Task: estimate the B2GP-PLYP-D3(BJ)//ωB97X-D3(BJ) result for the gas-phase dissociative ionization e⁻ + ScCl2(NEt2) → ScCl2⁺ + NEt2 + 2 e⁻ (remark: not checked against measurements).
Answer: thermochemical threshold energy at 0 K 11.16 eV

Q: What does CCSD(T)//ωB97X-D3(BJ) give for the gas-phase dissociative ionization e⁻ + Ni(allyl)2 → Ni(allyl)⁺ + allyl + 2 e⁻ (remark: not checked against measurements; some of this molecule's thresholds have a large triples correction)?
A: The thermochemical threshold energy at 0 K is 10.26 eV.

Task: estimate the B2GP-PLYP-D3(BJ)//ωB97X-D3(BJ) result for the gas-phase dissociative electron attachment e⁻ + P(NH2)(NHtBu)2 → P(NHtBu)2 + NH2⁻ (remark: not checked against measurements).
Answer: thermochemical threshold energy at 0 K 2.70 eV

Q: What does r²SCAN-D4//ωB97X-D3(BJ) give for the gas-phase dissociative electron attachment e⁻ + Zr(vinyl)(NMe2)3 → Zr(vinyl)(NMe2)2 + NMe2⁻ (remark: not checked against measurements)?
A: The thermochemical threshold energy at 0 K is 3.10 eV.

Q: What does ωB97M-V//ωB97X-D3(BJ) give for the gas-phase dissociative ionization e⁻ + SbCl2(SMe) → SbCl2 + SMe⁺ (rearranged) + 2 e⁻ (remark: not checked against measurements)?
A: The thermochemical threshold energy at 0 K is 10.35 eV.

Task: estimate the ωB97M-V//ωB97X-D3(BJ) result for the gas-phase dissociative ionization e⁻ + Y(NEtMe)2(OH) → Y(NEtMe)(OH) + NEtMe⁺ (rearranged) + 2 e⁻ (remark: not checked against measurements).
Answer: thermochemical threshold energy at 0 K 8.72 eV

Task: estimate the PBE0-D3(BJ)//ωB97X-D3(BJ) result for the gas-phase dissociative ionization e⁻ + Cr(CO)4(CNMe) → Cr(CO)4 + CNMe⁺ + 2 e⁻ (CNMe: methyl isocyanide).
Answer: thermochemical threshold energy at 0 K 13.14 eV

Task: estimate the PBE0-D3(BJ)//ωB97X-D3(BJ) result for the gas-phase ion-pair formation e⁻ + Si(NMe2)(OH) → Si(OH)⁻ + NMe2⁺ (rearranged) + e⁻ (remark: not checked against measurements).
Answer: thermochemical threshold energy at 0 K 9.24 eV

Q: What does CCSD(T)//ωB97X-D3(BJ) give for the gas-phase dissociative ionization e⁻ + BCl2(StBu) → BCl2⁺ + StBu + 2 e⁻ (remark: not checked against measurements)?
A: The thermochemical threshold energy at 0 K is 11.75 eV.

Task: estimate the ωB97M-V//ωB97X-D3(BJ) result for the gas-phase ion-pair formation e⁻ + Sc(NH2)(OEt)2 → Sc(NH2)(OEt)⁺ + OEt⁻ + e⁻ (remark: not checked against measurements).
Answer: thermochemical threshold energy at 0 K 9.04 eV

Q: What does CCSD(T)//ωB97X-D3(BJ) give for the gas-phase ion-pair formation e⁻ + TaCl3(OEt) → TaCl2(OEt)⁺ + Cl⁻ + e⁻ (remark: not checked against measurements)?
A: The thermochemical threshold energy at 0 K is 7.47 eV.

Q: What does r²SCAN-D4//ωB97X-D3(BJ) give for the gas-phase ion-pair formation e⁻ + CoCp(C2Me2) → CoCp⁻ + MeC≡CMe⁺ + e⁻ (C2Me2: 2-butyne) (remark: not checked against measurements; a ground state's spin is unsure; a structure keeps a stray imaginary mode)?
A: The thermochemical threshold energy at 0 K is 10.46 eV.

Q: What does ωB97M-V//ωB97X-D3(BJ) give for the gas-phase dissociative electron attachment e⁻ + Ni(OH)(iPr-amd) → Ni(OH) + iPr-amd⁻ (iPr-amd: N,N'-diisopropylacetamidinato) (remark: not checked against measurements)?
A: The thermochemical threshold energy at 0 K is 1.83 eV.

Q: What does PBE0-D3(BJ)//ωB97X-D3(BJ) give for the gas-phase dissociative ionization e⁻ + YCl2(NiPr2) → YCl2 + NiPr2⁺ (rearranged) + 2 e⁻ (remark: not checked against measurements)?
A: The thermochemical threshold energy at 0 K is 8.45 eV.

Q: What does ωB97M-V//ωB97X-D3(BJ) give for the gas-phase ion-pair formation e⁻ + Cu(nacnac)(PF3) → Cu(nacnac)⁺ + PF3⁻ + e⁻ (nacnac: N,N'-dimethyl-2,4-pentanediiminato) (remark: not checked against measurements)?
A: The thermochemical threshold energy at 0 K is 8.19 eV.

Q: What does r²SCAN-D4//ωB97X-D3(BJ) give for the gas-phase dissociative electron attachment e⁻ + SeMe(NiPr2) → SeMe + NiPr2⁻ (remark: not checked against measurements)?
A: The thermochemical threshold energy at 0 K is 1.08 eV.

Q: What does B2GP-PLYP-D3(BJ)//ωB97X-D3(BJ) give for the gas-phase dissociative ionization e⁻ + MnCp(CO)2(PF3) → MnCp(CO)(PF3)⁺ + CO + 2 e⁻ (remark: not checked against measurements; the double hybrid and the other functionals disagree; a ground state's spin is unsure)?
A: The thermochemical threshold energy at 0 K is 10.44 eV.

Task: estimate the CCSD(T)//ωB97X-D3(BJ) result for the gas-phase dipolar dissociation e⁻ + Ni(C<sub>2</sub>H<sub>4</sub>)(CO)<sub>2</sub> → Ni(CO)<sub>2</sub>⁻ + C<sub>2</sub>H<sub>4</sub>⁺ + e⁻ (remark: not checked against measurements; some of this molecule's thresholds have a large triples correction; spin-contaminated).
Answer: thermochemical threshold energy at 0 K 11.58 eV

Q: What does ωB97M-V//ωB97X-D3(BJ) give for the gas-phase dissociative ionization e⁻ + TeMe(NHtBu) → Te(NHtBu)⁺ + CH3 + 2 e⁻ (remark: not checked against measurements; a ground state's spin is unsure; spin-contaminated)?
A: The thermochemical threshold energy at 0 K is 9.66 eV.

Q: What does CCSD(T)//ωB97X-D3(BJ) give for the gas-phase dissociative ionization e⁻ + ZnH(OSiMe3) → ZnH + OSiMe3⁺ (rearranged) + 2 e⁻ (remark: not checked against measurements)?
A: The thermochemical threshold energy at 0 K is 10.88 eV.

Q: What does ωB97M-V//ωB97X-D3(BJ) give for the gas-phase ion-pair formation e⁻ + As(OH)(OiPr)2 → As(OH)(OiPr)⁻ + OiPr⁺ (rearranged) + e⁻ (remark: not checked against measurements)?
A: The thermochemical threshold energy at 0 K is 8.10 eV.

Task: estimate the CCSD(T)//ωB97X-D3(BJ) result for the gas-phase dissociative ionization e⁻ + ScCl2(NEtMe) → ScCl(NEtMe) + Cl⁺ + 2 e⁻ (remark: not checked against measurements).
Answer: thermochemical threshold energy at 0 K 18.32 eV

Task: estimate the B2GP-PLYP-D3(BJ)//ωB97X-D3(BJ) result for the gas-phase dissociative electron attachment e⁻ + CoCp(vtms) → Co(vtms) + Cp⁻ (vtms: vinyltrimethylsilane) (remark: not checked against measurements; spin-contaminated; a ground state's spin is unsure).
Answer: thermochemical threshold energy at 0 K 2.44 eV

Task: estimate the B2GP-PLYP-D3(BJ)//ωB97X-D3(BJ) result for the gas-phase dissociative ionization e⁻ + CoCp(CO)(SMe2) → Co(CO)(SMe2) + Cp⁺ + 2 e⁻ (remark: not checked against measurements; the double hybrid and the other functionals disagree; a ground state's spin is unsure; spin-contaminated; an electronic state is unsure).
Answer: thermochemical threshold energy at 0 K 12.89 eV

Q: What does B2GP-PLYP-D3(BJ)//ωB97X-D3(BJ) give for the gas-phase dissociative ionization e⁻ + MnCp(CO)2(N2) → MnCp(CO)(N2)⁺ + CO + 2 e⁻ (remark: this method's mean absolute error is over its lab check's limit; a ground state's spin is unsure)?
A: The thermochemical threshold energy at 0 K is 9.14 eV.

Q: What does ωB97M-V//ωB97X-D3(BJ) give for gas-phase DEA of ZrCl<sub>3</sub>(hfac) releasing the hfac⁻ anion and neutral ZrCl<sub>3</sub> (hfac: hexafluoroacetylacetonato) (remark: not checked against measurements)?
A: The thermochemical threshold energy at 0 K is 1.06 eV.

Task: estimate the B2GP-PLYP-D3(BJ)//ωB97X-D3(BJ) result for the gas-phase ion-pair formation e⁻ + As(NEtMe)2(OH) → As(NEtMe)(OH)⁻ + NEtMe⁺ (rearranged) + e⁻ (remark: not checked against measurements).
Answer: thermochemical threshold energy at 0 K 6.92 eV

Task: estimate the ωB97M-V//ωB97X-D3(BJ) result for the gas-phase ion-pair formation e⁻ + SeMe(NHtBu) → Se(NHtBu)⁺ + CH3⁻ + e⁻ (remark: not checked against measurements).
Answer: thermochemical threshold energy at 0 K 9.98 eV

Task: estimate the r²SCAN-D4//ωB97X-D3(BJ) result for the gas-phase ion-pair formation e⁻ + SnCl2(NMe2) → SnCl2⁻ + NMe2⁺ (rearranged) + e⁻ (remark: not checked against measurements).
Answer: thermochemical threshold energy at 0 K 5.43 eV

Task: estimate the r²SCAN-D4//ωB97X-D3(BJ) result for the gas-phase dissociative electron attachment e⁻ + TaCl4(NiPr2) → TaCl3(NiPr2)⁻ + Cl (remark: not checked against measurements; a ground state's spin is unsure).
Answer: thermochemical threshold energy at 0 K 2.77 eV

Task: estimate the CCSD(T)//ωB97X-D3(BJ) result for the gas-phase dissociative ionization e⁻ + RuCpEt → RuEt⁺ (rearranged) + Cp + 2 e⁻ (remark: not checked against measurements; some of this molecule's thresholds have a large triples correction).
Answer: thermochemical threshold energy at 0 K 11.30 eV

Q: What does B2GP-PLYP-D3(BJ)//ωB97X-D3(BJ) give for the gas-phase dissociative ionization e⁻ + Cu(nacnac)(N2) → Cu(nacnac) + N2⁺ + 2 e⁻ (nacnac: N,N'-dimethyl-2,4-pentanediiminato) (remark: not checked against measurements)?
A: The thermochemical threshold energy at 0 K is 16.20 eV.